First-principles data

A (001) slab of tetragonal Cs1 F4 Ti1 (P4/nmm) (terminated by half a plane of Cs, with Cs beneath) was studied in r2SCAN+U, where its tensile surface stress averaged over directions equals -0.5 N/m.

Within r2SCAN, a (101) slab of tetragonal Ba2 O4 Sc1 (I4/mmm) (terminated by half a plane of O, with Ba beneath) is found to have a tensile surface stress averaged over directions of -0.1 N/m.

Within r2SCAN, the (20-1) surface of TaNb4Se2S2 (C2/m) (ending in NbS over Se) is found to have a tensile surface stress averaged over directions of -1.1 N/m.

Within r2SCAN+U, a (100) slab of orthorhombic O3 Sm1 Ti1 (Pnma) (terminated by 2 O, with Sm beneath) (remark: 4f levels left out) is found to have a tensile surface stress averaged over directions of 1.0 N/m.

Within r2SCAN, a (201) slab of monoclinic Ca3 Ga4 Ge2 (C2/m) (terminated by half a plane of Ca, with Ga beneath) is found to have a tensile surface stress averaged over directions of 0.0 N/m.

The (001) surface of Hf(SeO3)2 (P21/c) (ending in Se (out of SeO) over O, O (out of SeO) and O) was studied in r2SCAN, where its tensile surface stress averaged over directions equals 0.0 N/m.

Within r2SCAN+U, the (100) surface of Na3Fe(CO3)(PO4) (P21/m) (ending in O over O and NaFeO2) is found to have a tensile surface stress averaged over directions of 0.1 N/m.

A (100) slab of C15 GdAl₂ (terminated by half a plane of Gd, with 2 Al beneath) was studied in r2SCAN, where its tensile surface stress averaged over directions equals 1.1 N/m.

A (101̄0) slab of hexagonal La6 Pt1 Sn2 (P6̄2m) (La-terminated, with Sn and La beneath) was studied in r2SCAN, where its tensile surface stress averaged over directions equals 0.2 N/m.

Within r2SCAN, a (110) slab of C15 ZrMo₂ (Fd3̄m) (terminated by half a plane of Mo, with ZrMo beneath) is found to have a tensile surface stress averaged over directions of 2.4 N/m.

Within r2SCAN, a (101̄0) slab of zeta′-Ag₂Ga (terminated by half a plane of Ag₂Ga, with Ag beneath) is found to have a tensile surface stress averaged over directions of 1.1 N/m.

A (001) slab of tetragonal ordered Mg₀.₂₅Cd₀.₂₅Zn₀.₅Se (I4̄2m) (terminated by half a plane of Zn, with 2 Se beneath) was studied in r2SCAN+rVV10, where its tensile surface stress averaged over directions equals -0.2 N/m.

A (110) slab of B2 W₀.₅Mo₀.₅ (WMo-terminated, with WMo beneath) was studied in r2SCAN, where its tensile surface stress averaged over directions equals 3.8 N/m.

Within r2SCAN, a (001) slab of orthorhombic Au1 Ca1 Mg4 (Pmma) (Ca-terminated, with 2 Mg beneath) is found to have a tensile surface stress averaged over directions of 0.5 N/m.

Within r2SCAN, a (001) slab of monoclinic Fe1 P1 Se1 (P2₁/c) (P-terminated, with Se beneath) is found to have a tensile surface stress averaged over directions of -1.0 N/m.

Within r2SCAN+rVV10, the (201) surface of Bi4Te5Se (C2/m) (ending in half a plane of Se over Te) is found to have a tensile surface stress averaged over directions of 0.2 N/m.